Calculated properties

Crystal, Space group, Case, Theory, Shortest Cu···Cu pair distance d_min [Å]
Mg7CuPb4, No. 44, middle impurity pair, DFT (PBEsol), 4.763